Relaxed structures from a DFT study of these cases:
- an O vacancy with 2 N in place of 2 O beside it near the interface of amorphous SiO2 on β-Ga2O3(-201)
- an O vacancy near the interface of amorphous SiO2 on β-Ga2O3(-201)

They can include metastable forms and reference structures, such as a clean host or a free molecule. Learned potentials proposed many of the starting structures, and made any amorphous part.

A periodic cell (Ga60N2O153Si33, charge +3, net moment 1 μB), relaxed in r2SCAN:
248
Lattice="10.5862 0 0 0.3246 10.5813 0 0 0 27.0751" pbc="T T T"
Ga 4.107 6.82 0.292
Ga 8.005 0.589 0.361
Ga 10.29 2.891 0.596
Ga 1.769 4.776 0.687
O 9.779 1.121 0.862
O 3.527 5.158 0.907
O 5.827 7.163 0.91
O 8.061 9.4 0.913
O 1.451 3.037 1.137
O 8.974 6.541 1.076
O 2.082 0.366 1.228
Ga 6.385 8.832 1.266
O 10.774 8.887 1.273
O 6.938 1.634 1.418
O 3.048 7.993 1.378
O 4.16 2.404 1.548
O 6.299 4.489 1.499
O 5.155 10.121 1.513
O 9.105 3.851 1.573
O 0.851 5.976 1.702
Ga 0.14 0.069 2.27
Ga 7.471 3.237 2.261
Ga 4.571 4.224 2.3
Ga 6.639 6.133 2.337
Ga 9.05 8.439 2.261
Ga 5.399 1.131 2.416
Ga 1.485 7.554 2.424
Ga 3.527 9.603 2.372
Ga 2.381 2.083 2.462
Ga 9.718 5.456 2.538
O 7.216 7.987 2.975
O 0.76 1.51 3.349
O 1.735 9.326 3.324
O 9.54 10.036 3.276
O 3.518 0.794 3.426
O 5.7 2.851 3.435
O 3.004 3.666 3.396
O 5.126 5.717 3.442
O 10.071 7.284 3.419
O 7.982 5.304 3.461
O 6.393 0.081 3.683
O 8.498 2.289 3.665
O 0.152 4.376 3.748
O 4.539 8.572 3.676
O 2.341 6.534 3.788
Ga 8.073 0.59 4.18
Ga 10.198 2.697 4.207
Ga 1.859 4.825 4.24
Ga 4.047 6.913 4.276
Ga 6.218 9.007 4.254
Ga 1.558 9.427 5.215
Ga 3.407 0.95 5.289
Ga 5.581 3.082 5.266
Ga 7.786 5.216 5.297
Ga 9.963 7.321 5.276
O 5.087 1.408 5.867
O 7.265 3.548 5.872
O 9.466 5.664 5.912
O 1.049 7.782 5.869
O 3.23 9.857 5.85
O 0.064 0.046 5.996
O 2.243 2.156 6.043
O 6.593 6.407 6.04
O 8.745 8.504 5.989
O 7.901 0.711 6.051
O 10.076 2.823 6.08
O 4.439 4.265 6.088
O 1.704 4.935 6.106
O 3.865 7.052 6.125
O 6.025 9.154 6.082
Ga 9.423 10.046 7.012
Ga 6.107 0.349 7.072
Ga 0.694 1.565 7.068
Ga 8.31 2.456 7.085
Ga 2.883 3.676 7.097
Ga 10.507 4.556 7.104
Ga 5.053 5.804 7.103
Ga 2.103 6.685 7.101
Ga 7.223 7.909 7.075
Ga 4.244 8.813 7.121
O 7.639 9.661 8.036
O 9.505 1.224 8.098
O 1.116 3.32 8.125
O 0.563 6.08 8.135
O 5.467 7.565 8.121
O 2.704 8.218 8.143
O 6.766 1.845 8.154
O 8.935 3.979 8.168
O 3.314 5.446 8.162
O 4.899 10.347 8.15
O 1.702 0.496 8.31
O 3.896 2.609 8.34
O 10.412 8.966 8.256
O 6.074 4.752 8.36
O 8.232 6.848 8.354
Ga 9.96 7.279 8.793
Ga 3.376 0.94 8.938
Ga 5.585 3.057 8.869
Ga 7.76 5.162 8.922
Ga 1.51 9.408 8.864
Ga 7.516 9.8 9.839
Ga 9.342 1.401 9.959
Ga 1.01 3.431 9.983
Ga 3.194 5.571 10.014
Ga 5.283 7.741 9.953
O 9.184 10.276 10.432
O 6.986 8.139 10.521
O 0.439 1.799 10.572
O 2.674 3.908 10.597
O 4.876 6.071 10.641
O 5.532 3.212 10.734
O 9.851 7.323 10.66
O 1.328 9.444 10.708
O 3.179 1.135 10.768
O 10.413 4.602 10.829
O 2.077 6.797 10.825
O 4.21 8.944 10.771
O 8.199 2.526 10.925
O 7.568 5.3 10.851
O 6.2 0.201 11.036
Ga 8.137 7.072 11.536
Ga 10.251 9.221 11.639
Ga 5.798 4.823 11.72
Ga 0.519 6.176 11.697
Ga 8.899 4.021 11.841
Ga 2.687 8.393 11.782
Ga 1.453 0.748 11.882
Ga 6.491 1.99 11.898
Ga 3.563 2.831 11.964
Ga 4.548 10.531 12.012
O 8.647 8.669 12.513
O 10.403 0.193 12.681
O 4.803 1.639 12.727
Ga 7.325 9.877 12.714
O 2.86 10.033 12.728
O 4.259 4.46 12.795
O 9.14 5.753 12.825
O 0.591 7.857 12.838
O 1.974 2.326 12.908
O 1.458 5.155 13.005
O 6.868 3.783 13.102
O 3.656 7.282 13.101
N 7.57 0.993 13.173
N 5.627 9.41 13.235
O 9.741 3.051 13.294
O 6.899 6.779 13.306
Ga 9.33 1.295 13.604
Ga 3.118 5.639 13.605
Ga 0.878 3.545 13.722
Ga 5.28 7.718 13.875
Si 8.277 6.282 14.14
Si 10.804 7.888 14.444
Si 6.837 3.84 14.776
O 9.268 7.384 14.817
O 0.609 9.36 14.96
O 7.809 5.107 15.139
O 1.214 6.833 15.119
O 7.464 2.473 15.409
O 5.376 4.05 15.447
O 0.672 4.12 15.44
O 9.288 0.633 15.505
O 4.981 7.143 15.528
O 3.024 5.281 15.598
Si 1.343 5.467 15.966
Si 0.458 10.469 16.114
O 1.175 1.116 16.27
Si 8.03 1.329 16.403
O 3.117 2.916 16.366
Si 4.073 4.206 16.389
O 3.961 9.366 16.791
O 6.887 0.323 16.898
Si 4.912 8.03 16.853
O 6.455 8.47 17.15
Si 2.112 2.034 17.283
O 0.878 5.813 17.437
O 0.353 9.632 17.462
O 8.892 1.815 17.647
O 4.402 4.664 17.9
Si 6.782 9.782 18.037
O 3.141 1.113 18.09
O 4.251 7.215 18.089
O 8.071 4.166 18.215
Si 3.826 10.146 18.234
O 1.27 2.908 18.351
O 6.439 6.122 18.843
Si 10.743 6.255 18.828
O 9.125 6.436 18.794
O 5.367 10.106 18.81
Si 8.438 2.748 18.887
Si 4.836 5.931 18.869
Si 0.952 9.245 18.94
O 2.537 9.549 19.038
O 8.018 9.528 19.039
Si 7.871 5.474 19.159
O 0.775 7.674 19.239
O 7.083 2.149 19.541
Si 0.622 3.429 19.766
O 0.541 5.047 19.817
O 9.708 2.816 19.871
O 10.541 10.102 19.894
Si 8.991 9.784 20.324
O 4.26 5.875 20.37
O 7.855 4.955 20.684
Si 6.898 1.537 21.049
O 1.442 2.999 21.063
O 8.042 0.415 21.16
O 5.414 0.92 21.212
O 9.097 8.517 21.324
O 3.261 10.295 21.736
Si 4.351 5.58 21.986
O 7.277 2.711 22.083
Si 7.252 4.328 22.06
Si 4.119 0.794 22.178
O 5.693 4.712 22.21
O 3.517 2.267 22.347
Si 2.312 3.32 22.389
O 2.992 4.784 22.38
O 0.867 8.772 22.569
Si 9.81 8.616 22.787
Si 2.135 9.774 22.845
O 4.484 6.878 22.958
O 8.225 4.88 23.215
O 1.15 0.567 23.358
O 9.241 9.962 23.512
O 4.662 0.374 23.642
O 9.311 7.305 23.597
O 1.378 3.109 23.727
O 3.053 9.189 24.04
Si 8.241 6.197 24.148
O 6.714 6.653 24.27
Si 0.837 1.737 24.396
Si 5.186 7.135 24.429
O 9.84 1.611 24.727
Si 4.394 9.879 24.668
Si 8.947 0.231 24.878
O 5.444 8.694 24.865
O 8.686 5.78 25.636
O 4.25 6.528 25.594
O 7.624 0.689 25.664
O 1.542 1.47 25.862
O 9.918 9.727 25.931
O 3.709 0.015 26.089
O 0.221 7.231 26.315
O 1.804 9.383 26.351
Si 2.209 0.21 26.649
O 10.725 4.634 26.714
Si 0.364 8.786 26.684
Si 9.777 6.039 26.763

A periodic cell (Ga60N2O153Si33, charge +1, net moment 1 μB), relaxed in r2SCAN:
248
Lattice="10.5862 0 0 0.3246 10.5813 0 0 0 27.0751" pbc="T T T"
Ga 4.104 6.843 0.324
Ga 8.004 0.599 0.387
Ga 10.275 2.894 0.66
Ga 1.768 4.769 0.7
O 9.792 1.112 0.853
O 3.522 5.171 0.867
O 5.831 7.179 0.916
O 8.061 9.399 0.909
O 1.44 3.033 1.133
O 8.973 6.54 1.078
O 2.075 0.324 1.233
Ga 6.387 8.845 1.324
O 10.773 8.88 1.281
O 6.957 1.648 1.431
O 3.045 8.002 1.409
O 4.128 2.389 1.492
O 6.31 4.487 1.479
O 5.146 10.118 1.534
O 9.089 3.864 1.605
O 0.848 5.976 1.713
Ga 4.571 4.098 2.23
Ga 0.166 0.082 2.289
Ga 5.328 1.219 2.348
Ga 7.455 3.245 2.323
Ga 6.599 6.115 2.346
Ga 9.047 8.459 2.28
Ga 2.487 2.103 2.419
Ga 1.487 7.55 2.449
Ga 3.534 9.614 2.427
Ga 9.71 5.464 2.559
O 7.214 8.003 2.99
O 0.8 1.529 3.329
O 1.718 9.32 3.347
O 9.539 10.055 3.275
O 2.999 3.681 3.428
O 5.097 5.686 3.416
O 10.062 7.292 3.432
O 3.496 0.748 3.467
O 5.796 2.884 3.47
O 7.971 5.324 3.474
O 6.372 0.111 3.654
O 8.541 2.291 3.683
O 4.543 8.551 3.699
O 0.144 4.392 3.775
O 2.328 6.547 3.822
Ga 8.048 0.609 4.169
Ga 10.243 2.687 4.217
Ga 1.863 4.824 4.255
Ga 4.057 6.882 4.279
Ga 6.207 9.05 4.26
Ga 1.561 9.428 5.235
Ga 3.414 0.949 5.305
Ga 5.604 3.092 5.271
Ga 7.791 5.229 5.31
Ga 9.963 7.328 5.292
O 5.093 1.421 5.881
O 7.285 3.567 5.9
O 9.472 5.672 5.928
O 1.044 7.787 5.892
O 3.229 9.854 5.873
O 0.073 0.048 6.021
O 8.752 8.512 6.012
O 7.906 0.715 6.052
O 2.253 2.155 6.071
O 10.099 2.826 6.095
O 4.458 4.262 6.119
O 1.71 4.937 6.129
O 6.6 6.421 6.054
O 3.87 7.045 6.133
O 6.034 9.168 6.091
Ga 9.417 10.056 7.031
Ga 6.113 0.359 7.087
Ga 0.712 1.565 7.093
Ga 8.326 2.466 7.083
Ga 2.899 3.671 7.116
Ga 10.519 4.561 7.118
Ga 5.063 5.811 7.116
Ga 2.107 6.682 7.112
Ga 7.223 7.929 7.098
Ga 4.247 8.814 7.13
O 9.515 1.228 8.107
O 6.781 1.868 8.142
O 1.127 3.325 8.146
O 5.471 7.572 8.133
O 2.702 8.215 8.146
O 7.643 9.677 8.068
O 4.894 10.351 8.136
O 8.952 3.986 8.183
O 3.321 5.448 8.179
O 0.561 6.092 8.153
O 1.721 0.503 8.343
O 10.412 8.984 8.283
O 3.902 2.603 8.369
O 6.085 4.765 8.374
O 8.238 6.854 8.36
Ga 9.958 7.296 8.81
Ga 5.595 3.062 8.87
Ga 7.772 5.169 8.93
Ga 1.522 9.412 8.872
Ga 3.407 0.927 8.992
Ga 7.456 9.863 9.89
Ga 9.34 1.413 9.961
Ga 1.017 3.434 10.001
Ga 3.203 5.583 10.028
Ga 5.284 7.766 9.971
O 6.99 8.169 10.526
O 9.142 10.312 10.482
O 0.429 1.812 10.598
O 2.672 3.928 10.623
O 5.534 3.249 10.728
O 4.882 6.09 10.662
O 9.835 7.343 10.679
O 4.174 8.967 10.718
O 1.316 9.451 10.715
O 6.005 0.352 10.813
O 3.159 1.16 10.804
O 10.417 4.612 10.838
O 2.069 6.803 10.825
O 8.196 2.559 10.892
O 7.579 5.325 10.859
Ga 8.112 7.106 11.561
Ga 10.241 9.241 11.642
Ga 5.81 4.83 11.731
Ga 0.511 6.189 11.701
Ga 6.471 1.922 11.799
Ga 8.881 4.041 11.832
Ga 2.701 8.413 11.764
Ga 1.499 0.746 11.879
Ga 3.58 2.823 11.96
Ga 4.646 10.501 12.101
O 8.682 8.663 12.572
O 10.445 0.19 12.699
O 4.826 1.682 12.741
O 2.89 10.032 12.731
O 4.271 4.467 12.808
O 9.168 5.74 12.845
O 0.591 7.85 12.845
O 1.986 2.333 12.927
O 1.456 5.173 13.023
Ga 7.343 9.779 13.033
N 7.589 0.954 13.061
O 6.889 3.805 13.096
O 3.63 7.306 13.098
O 9.735 3.065 13.288
O 6.923 6.768 13.296
N 5.644 9.498 13.394
Ga 9.325 1.309 13.525
Ga 3.131 5.655 13.574
Ga 0.877 3.551 13.701
Ga 5.264 7.807 13.828
Si 8.28 6.263 14.139
Si 10.795 7.874 14.438
Si 6.832 3.839 14.753
O 9.268 7.362 14.842
O 0.599 9.348 14.958
O 1.209 6.841 15.146
O 7.804 5.098 15.154
O 7.446 2.46 15.384
O 5.375 4.03 15.449
O 0.668 4.109 15.433
O 9.263 0.617 15.48
O 4.992 7.124 15.48
O 3.022 5.273 15.597
Si 1.346 5.455 15.947
Si 0.431 10.47 16.087
O 1.146 1.119 16.263
Si 8.009 1.316 16.365
O 3.106 2.911 16.38
Si 4.068 4.199 16.373
Si 4.911 8.011 16.795
O 3.958 9.35 16.764
O 6.877 0.308 16.888
O 6.447 8.451 17.149
Si 2.09 2.025 17.273
O 0.885 5.776 17.433
O 0.331 9.641 17.447
O 8.856 1.808 17.624
O 4.404 4.651 17.891
O 4.244 7.205 18.046
Si 6.767 9.77 18.022
O 3.106 1.086 18.079
O 8.007 4.149 18.2
Si 3.815 10.122 18.202
O 1.252 2.888 18.36
Si 4.82 5.931 18.842
Si 10.725 6.237 18.794
O 9.106 6.413 18.751
O 5.352 10.103 18.793
Si 8.389 2.731 18.861
O 6.424 6.131 18.855
Si 0.941 9.23 18.907
O 2.529 9.511 19.009
O 7.999 9.528 19.043
Si 7.85 5.463 19.141
O 0.745 7.661 19.207
O 7.046 2.125 19.538
O 9.66 2.812 19.841
Si 0.575 3.422 19.754
O 0.501 5.04 19.805
O 10.544 10.083 19.88
O 4.235 5.879 20.343
Si 8.995 9.779 20.312
O 7.863 4.952 20.67
O 8.088 0.433 21.146
Si 6.907 1.515 21.054
O 1.343 3.009 21.085
O 5.46 0.828 21.261
O 9.086 8.52 21.323
O 3.279 10.242 21.712
Si 7.252 4.325 22.044
Si 4.342 5.569 21.955
Si 4.102 0.781 22.147
O 3.517 2.269 22.129
O 7.27 2.707 22.072
O 5.689 4.704 22.165
Si 2.309 3.3 22.347
O 2.986 4.766 22.346
O 0.863 8.749 22.555
Si 9.803 8.616 22.788
Si 2.139 9.745 22.826
O 4.474 6.856 22.931
O 8.222 4.873 23.202
O 1.167 0.557 23.297
O 9.255 9.967 23.514
O 9.291 7.301 23.584
O 4.515 0.501 23.683
O 1.466 3.06 23.732
O 3.046 9.168 24.028
Si 8.235 6.185 24.152
O 6.699 6.611 24.26
Si 0.905 1.688 24.399
Si 5.193 7.168 24.389
O 5.516 8.751 24.635
Si 4.387 9.878 24.645
O 9.909 1.582 24.735
Si 8.984 0.223 24.898
O 8.688 5.778 25.633
O 4.257 6.679 25.596
O 7.667 0.704 25.67
O 1.65 1.392 25.822
O 9.935 9.695 25.922
O 4.078 10.454 26.127
O 10.802 7.215 26.314
O 1.812 9.341 26.349
Si 2.256 0.144 26.677
O 10.708 4.628 26.726
Si 0.371 8.763 26.704
Si 9.773 6.028 26.78

A periodic cell (Ga60N2O153Si33, charge +3, net moment 1 μB), relaxed in r2SCAN:
248
Lattice="10.5862 0 0 0.3246 10.5813 0 0 0 27.0751" pbc="T T T"
Ga 4.107 6.787 0.289
Ga 7.999 0.565 0.352
Ga 10.274 2.868 0.594
Ga 1.767 4.742 0.666
O 9.777 1.093 0.843
O 3.514 5.14 0.892
O 5.824 7.135 0.907
O 8.062 9.366 0.887
O 8.996 6.529 1.054
O 2.061 0.335 1.221
O 1.409 3.033 1.168
Ga 6.385 8.806 1.252
O 10.779 8.873 1.253
O 6.962 1.6 1.424
O 3.046 7.971 1.369
O 4.121 2.357 1.471
O 6.306 4.456 1.469
O 5.146 10.077 1.491
O 9.098 3.821 1.587
O 0.86 5.934 1.716
Ga 4.567 4.06 2.209
Ga 9.047 8.42 2.239
Ga 0.155 0.06 2.254
Ga 5.323 1.181 2.301
Ga 7.456 3.208 2.278
Ga 6.591 6.086 2.334
Ga 2.479 2.067 2.393
Ga 1.488 7.529 2.398
Ga 3.528 9.582 2.364
Ga 9.712 5.428 2.511
O 7.207 7.97 2.97
O 0.8 1.48 3.335
O 1.722 9.285 3.32
O 9.533 10.018 3.259
O 3.498 0.706 3.438
O 5.794 2.842 3.447
O 3.007 3.63 3.435
O 5.105 5.647 3.426
O 10.058 7.263 3.41
O 7.978 5.294 3.451
O 6.341 0.094 3.66
O 8.512 2.272 3.69
O 4.515 8.538 3.692
O 10.704 4.38 3.783
O 2.31 6.54 3.814
Ga 8.033 0.573 4.121
Ga 10.232 2.658 4.148
Ga 1.856 4.802 4.18
Ga 4.047 6.857 4.233
Ga 6.193 9.015 4.213
Ga 5.612 3.03 5.234
Ga 9.978 7.273 5.25
Ga 1.575 9.376 5.19
Ga 3.43 0.893 5.257
Ga 7.805 5.161 5.268
O 5.085 1.382 5.91
O 7.276 3.521 5.921
O 9.462 5.637 5.943
O 1.04 7.754 5.906
O 3.223 9.821 5.892
O 7.892 0.649 6.038
O 0.403 10.567 6.001
O 2.283 2.079 6.09
O 10.098 2.774 6.056
O 4.48 4.199 6.103
O 1.725 4.889 6.078
O 6.633 6.34 6.07
O 3.886 6.999 6.112
O 8.787 8.44 6.051
O 6.045 9.11 6.075
Ga 0.694 1.517 7.023
Ga 8.328 2.395 7.035
Ga 10.542 4.496 7.037
Ga 9.44 10.003 7
Ga 6.129 0.294 7.059
Ga 2.91 3.631 7.053
Ga 5.085 5.736 7.07
Ga 2.132 6.628 7.055
Ga 7.243 7.858 7.066
Ga 4.267 8.753 7.091
O 9.489 1.164 8.068
O 1.13 3.288 8.101
O 3.34 5.387 8.131
O 0.606 5.999 8.128
O 5.492 7.5 8.103
O 2.729 8.159 8.15
O 7.633 9.598 8.079
O 6.803 1.772 8.196
O 8.988 3.891 8.196
O 4.903 10.304 8.161
O 1.652 0.472 8.335
O 10.431 8.952 8.319
O 3.9 2.599 8.391
O 6.081 4.697 8.403
O 8.259 6.799 8.402
Ga 10.014 7.224 8.713
Ga 3.347 0.919 8.819
Ga 5.619 2.984 8.886
Ga 7.794 5.083 8.876
Ga 1.551 9.358 8.852
Ga 9.208 1.407 9.889
Ga 0.92 3.487 9.921
Ga 5.321 7.607 9.918
Ga 7.524 9.685 9.886
Ga 3.2 5.469 9.956
O 0.306 1.862 10.494
O 7.001 8.011 10.542
O 9.172 10.263 10.46
O 2.607 3.853 10.607
O 4.858 5.974 10.646
O 9.982 7.318 10.611
O 3.05 1.016 10.725
O 2.074 6.745 10.699
O 4.231 8.866 10.656
O 5.515 3.077 10.775
O 7.572 5.238 10.845
O 1.461 9.502 10.786
O 10.355 4.614 10.895
O 8.13 2.477 10.971
O 6.478 10.543 11.181
Ga 8.295 7.002 11.376
Ga 10.297 9.211 11.633
Ga 1.327 0.861 11.69
Ga 5.781 4.701 11.68
Ga 0.597 6.149 11.679
Ga 2.74 8.271 11.653
Ga 4.611 10.515 11.68
Ga 8.818 3.992 11.884
Ga 3.55 2.78 11.96
Ga 6.53 1.859 12.073
O 8.72 8.564 12.458
O 10.478 0.177 12.679
O 4.741 1.509 12.666
O 4.262 4.349 12.806
O 0.681 7.874 12.83
O 1.936 2.255 12.866
O 8.956 5.894 12.855
Ga 7.456 9.793 12.892
O 1.467 5.11 12.998
O 3.573 7.15 12.96
O 3.462 9.704 12.958
O 6.91 3.845 13.147
O 9.713 3.015 13.275
N 7.458 0.898 13.419
Ga 9.232 1.233 13.526
Ga 3.155 5.545 13.628
N 6.292 8.447 13.639
Ga 0.846 3.505 13.709
O 6.794 7.212 13.844
Ga 4.35 8.453 13.99
Si 8.341 6.524 14.245
Si 0.372 7.97 14.454
Si 6.913 3.957 14.836
O 9.413 7.543 14.884
O 0.802 9.438 14.962
O 7.813 5.299 15.143
O 1.31 6.849 15.095
O 0.691 4.138 15.416
O 9.366 0.67 15.518
O 7.586 2.671 15.537
O 5.428 4.153 15.473
O 4.388 7.549 15.515
O 3.046 5.246 15.589
Si 1.367 5.481 15.961
Si 0.536 10.542 16.132
O 1.252 1.182 16.345
Si 8.085 1.387 16.388
O 3.212 2.916 16.443
Si 4.123 4.237 16.425
O 6.908 0.399 16.872
Si 4.682 8.242 16.916
O 3.787 9.61 16.949
O 6.268 8.611 17.051
Si 2.133 2.131 17.375
O 0.863 5.863 17.41
O 0.414 9.668 17.452
O 8.926 1.834 17.673
O 4.406 4.777 17.908
Si 6.733 9.861 17.99
O 8.059 4.221 18.193
O 4.187 7.333 18.155
O 1.238 3.066 18.335
O 3.086 1.29 18.352
Si 3.774 10.32 18.427
O 6.442 6.234 18.778
Si 10.735 6.32 18.811
O 9.118 6.49 18.756
O 5.363 10.216 18.845
Si 8.438 2.803 18.873
Si 4.839 6.043 18.881
Si 0.927 9.313 18.969
O 7.96 9.506 18.979
Si 7.852 5.539 19.127
O 0.776 7.733 19.22
O 2.491 9.663 19.193
O 7.073 2.208 19.51
Si 0.605 3.525 19.785
O 0.531 5.142 19.831
O 9.693 2.909 19.878
O 10.451 10.156 19.854
Si 8.912 9.794 20.282
O 4.298 5.937 20.385
O 7.792 5.034 20.651
Si 6.862 1.602 21.017
O 7.931 0.409 21.114
O 1.44 3.072 21.063
O 5.353 1.061 21.189
O 9.071 8.54 21.291
O 3.254 10.384 21.728
O 7.306 2.762 22.04
Si 7.243 4.378 22.041
Si 4.353 5.619 22.003
Si 4.103 0.875 22.2
O 5.678 4.723 22.228
O 3.48 2.329 22.432
Si 2.28 3.385 22.418
O 2.974 4.845 22.378
O 0.864 8.838 22.51
Si 9.809 8.664 22.747
Si 2.13 9.835 22.829
O 4.5 6.918 22.96
O 8.237 4.936 23.171
O 1.143 0.617 23.363
O 9.239 10.009 23.468
O 4.689 0.393 23.622
O 9.335 7.349 23.565
O 1.322 3.165 23.735
O 3.058 9.227 24.002
Si 8.262 6.245 24.121
O 6.738 6.707 24.247
Si 0.819 1.775 24.412
Si 5.205 7.166 24.434
O 9.825 1.622 24.743
Si 4.395 9.909 24.654
Si 8.944 0.229 24.868
O 5.439 8.724 24.871
O 8.711 5.811 25.599
O 4.277 6.531 25.585
O 7.617 0.662 25.655
O 1.533 1.502 25.869
O 9.919 9.691 25.883
O 3.701 0.051 26.062
O 0.26 7.22 26.308
O 1.805 9.405 26.32
Si 2.209 0.233 26.643
O 10.715 4.621 26.7
Si 9.796 6.038 26.74
Si 0.378 8.782 26.663
